DFT results

PBEsol run on Ge3 N8 Si1 Sn2 (C2/m), under uniaxial strain of +1.6% in the [100] direction finished: theoretical band gap Eg = 0.95 eV
r2SCAN+rVV10 run on Se1 Te1 W1 (P-6m2), biaxially strained by +3% in the (0001) plane finished: theoretical band gap Eg = 0.00 eV
LDA run on Ga1 N4 Sc3 (Pmmm) finished: theoretical band gap Eg = 0.33 eV
LAK run on Ga1 In1 Se2 (R3m), at 6 GPa finished: theoretical band gap Eg = 1.15 eV
PBEsol run on Cl6 Lu1 Y1, ultrathin sheet, under an in-plane biaxial strain of +3% finished: theoretical band gap Eg = 5.20 eV
PBE0@PBE run on cubic TlCaF3, in the unit cell of CsCaF3 finished: theoretical band gap Eg = 6.65 eV
HSE03 run on C3 O8 Pb1 (Cmmm) finished: theoretical band gap Eg = 0.00 eV
LDA run on Al1 B5 N6 (Amm2), at 1 GPa finished: theoretical band gap Eg = 2.91 eV
PBE+D3(BJ) run on Cu1 In1 Sn1 (I4/mmm), in the unit cell of AgCuSn finished: theoretical band gap Eg = 0.00 eV
rVV10 run on boron nitride (P63/mmc), (0001) in-plane biaxial strain of +2%, no out-of-plane cell relaxation finished: theoretical band gap Eg = 3.40 eV [experimental value: unstrained BN (h-BN, P63/mmc): band gap = 5.9 eV (approximate)]
WC run on Sc4InN5 (C2/m), -0.8% biaxial strain in the (001) plane finished: theoretical band gap Eg = 0.65 eV
RPBE run on Ba2 Li1 O4 Sc1 (P4/mmm), (001) in-plane biaxial strain of +1%, no out-of-plane cell relaxation finished: theoretical band gap Eg = 2.03 eV
PBE run on Ca1 O6 Sr1 Ti2 (I-42m), under uniaxial strain of +0.5% in the [110] direction finished: theoretical band gap Eg = 2.11 eV
SCAN run on Cu1 Ti1 (P-6m2), at 10 GPa finished: theoretical band gap Eg = 0.00 eV
GW (G0W0 from PBE) run on hafnium germanate (P-4m2) finished: theoretical band gap Eg = 1.87 eV
B3LYP run on Fe1 S4 Sb2 (Pnma) (remark: doubtful) finished: theoretical band gap Eg = 1.57 eV
PBE run on CaIrO3-type Ga2O3 (Cmcm) finished: theoretical band gap Eg = 1.44 eV [experimental value: Ga2O3 (β, C2/m): band gap = 4.7 eV (approximate)]
PBE0@PBE run on Al1 Ga1 N2 (R3m) finished: theoretical band gap Eg = 4.86 eV
LDA (VWN) run on Lu2Ge2O5 (P-3m1) finished: theoretical band gap Eg = 0.73 eV
HSE06@PBE run on delafossite LuAgO2 finished: theoretical band gap Eg = 3.62 eV
r2SCAN0 run on Au1 Rb5 Se3 (P-62m) finished: theoretical band gap Eg = 2.22 eV
GLLB-SC run on In1 K1 Te2 (I4/mcm), biaxially strained by +3% in the (110) plane finished: theoretical band gap Eg = 1.94 eV
HSE06@PBE run on O8 Si3 Sn1 (P2/m), uniaxially strained by +1.5% along [001], zero transverse strain finished: theoretical band gap Eg = 4.79 eV
PBE run on Ge9 Pb1 (Imm2), under uniaxial strain of -1.5% in the [100] direction finished: theoretical band gap Eg = 0.00 eV
HSE06@PBE run on N11 Si6 Y3 (P4bm), at 12 GPa finished: theoretical band gap Eg = 4.41 eV
HSE06 run on Ag1 Bi1 Cr2 O8 (I-4), sheared by +5.4% between the [100] and [001] axes finished: theoretical band gap Eg = 2.36 eV
HSEsol run on 4H-SiC (P63mc), started as P63mc finished: theoretical band gap Eg = 3.11 eV [experimental value: band gap = 3.2 eV (4H, 300 K)]
PBEsol run on Hf3Nb3SnSb (R3) finished: theoretical band gap Eg = 0.00 eV
PBE0@PBE run on Al1 In2 P3 (I-4m2) finished: theoretical band gap Eg = 2.57 eV
LDA run on Ge1 Se2 Sn1, ultrathin sheet, under an in-plane biaxial strain of +2.4% finished: theoretical band gap Eg = 0.87 eV
GW (G0W0 from PBE) run on S1 Se1 Zn2 (P3m1) finished: theoretical band gap Eg = 2.43 eV
rev-vdW-DF2 run on α-GeSe (Pnma) finished: theoretical band gap Eg = 0.62 eV [experimental value: band gap = 1.08 eV (indirect)]